* N in place of one Cu atom in the top plane of the Cu(111) surface, N relaxes off the site: rev-vdW-DF2 (remark: this method missed its lab check on pure metals) E_form(N_Cu) with respect to NH₃(g) − 3/2 H₂(g) and solid Cu 2.79 eV, solute segregation energy (zero at the corresponding site 4.1 Å deep, negative where this site is more stable) -0.66 eV